First-principles data

| crystal | space group | system | method | result |
|---|---|---|---|---|
| ZnMnGa4Se8 | P-4 | - | r2SCAN+rVV10 | root mean square atomic displacement (Zn, ∥ c, 298 K) 0.117 angstrom; Zn RMS displacement ⊥ c at 298 K 0.110 angstrom; root mean square atomic displacement (Mn, ∥ c, 298 K) 0.121 angstrom; Mn RMS displacement ⊥ c at 298 K 0.112 angstrom; root mean square atomic displacement (Ga, ∥ c, 298 K) 0.099 angstrom; Ga RMS displacement ⊥ c at 298 K 0.104 angstrom |
| YH2Br | P-3m1 | at T = 300 K | r2SCAN+rVV10 | median speed of heat-carrying phonons along the highest-κ direction 2.0 km s⁻¹; median τ of heat-carrying phonons along the κ_max direction 11 ps |
| iron thiogallate | I-42m | at T = 300 K | r²SCAN | intragranular κ_lat along the a axis (grain size 100 nm) 8.1 W/mK; κL ∥ b (within one 100 nm grain) 8.1 W/mK; lattice thermal conductivity κL of an individual 100 nm crystallite along the c axis 5.5 W/mK |
| rubidium metatitanate | Cmce | - | r²SCAN | wavenumber of the highest-lying longitudinal polar phonon 860 cm⁻¹ |